DFT-r2SCAN gives the Ca3AuIn3Ge2 (10-10) surface (space group P-62m, hexagonal) (6.3 Å thick) an average nearest-neighbor distance of 2.885 Å, a separation of the film's two opposite outermost atomic planes of 5.285 Å and a shortest nearest-neighbor distance of 2.762 Å.
DFT-r2SCAN gives the Au2Cu8Ge (100) surface (space group C2/m, monoclinic) (12.6 Å thick) an average nearest-neighbor distance of 2.525 Å, a separation of the film's two opposite outermost atomic planes of 10.63 Å and a shortest nearest-neighbor distance of 2.498 Å.
DFT-r2SCAN gives the (111) surface of Ir3Rh (space group Pm-3m) (17.6 Å film) an average nearest-neighbor distance of 2.684 Å, a separation of the film's two opposite outermost atomic planes of 15.41 Å and a shortest nearest-neighbor distance of 2.666 Å.
DFT-PBEsol gives a (100) slab of HfVGa (thickness: approx. 9 Å, indexing: ordered cell, substitution: Al for outermost Ga) an average nearest-neighbor distance of 2.582 Å, a geometric thickness (center to center of the outermost atoms) of 7.809 Å and a nearest-neighbor distance between a substituted site and the rest of the film of 2.634 Å.
DFT-r2SCAN predicts that the Zr2TaMoC4 (11-20) surface (space group R3m, rhombohedral) (8.0 Å thick) has an average nearest-neighbor distance of 2.113 Å, a separation of the film's two opposite outermost atomic planes of 6.494 Å and a shortest nearest-neighbor distance of 1.860 Å.
DFT-r2SCAN predicts that the Mg3Au2Zn4 (010) surface (space group C2/m, monoclinic) (6.4 Å thick) has an average nearest-neighbor distance of 2.631 Å, a separation of the film's two opposite outermost atomic planes of 4.526 Å and a shortest nearest-neighbor distance of 2.465 Å.
DFT-r2SCAN predicts that the α-boron (10-11) surface (12.0 Å thick) has an average nearest-neighbor distance of 1.702 Å, a separation of the film's two opposite outermost atomic planes of 10.69 Å and a shortest nearest-neighbor distance of 1.584 Å.
DFT-r2SCAN predicts that the RbTlAu2I4 (010) surface (space group I222, orthorhombic) (12.8 Å thick) has an average nearest-neighbor distance of 2.845 Å, a separation of the film's two opposite outermost atomic planes of 12.11 Å and a shortest nearest-neighbor distance of 2.574 Å.
DFT-r2SCAN predicts that the LaIrRhAs2 (100) surface (space group P4/nmm, tetragonal) (6.5 Å thick) has an average nearest-neighbor distance of 2.559 Å, a separation of the film's two opposite outermost atomic planes of 4.761 Å and a shortest nearest-neighbor distance of 2.364 Å.
DFT-HSE06 predicts that the Y2NiZnO6 (11-20) surface (space group R-3, rhombohedral) (8.1 Å thick) has an average nearest-neighbor distance of 1.930 Å, a separation of the film's two opposite outermost atomic planes of 7.315 Å and a shortest nearest-neighbor distance of 1.772 Å.
DFT-r2SCAN predicts that the V3Mo (010) surface (space group Immm, orthorhombic) (12.8 Å thick) has an average nearest-neighbor distance of 2.542 Å, a separation of the film's two opposite outermost atomic planes of 10.67 Å and a shortest nearest-neighbor distance of 2.502 Å.
DFT-PBEsol predicts that the HfZr3Sb2P2 (11-20) surface (space group P3m1, trigonal) (7.6 Å thick) has an average nearest-neighbor distance of 2.588 Å, a separation of the film's two opposite outermost atomic planes of 6.072 Å and a shortest nearest-neighbor distance of 2.455 Å.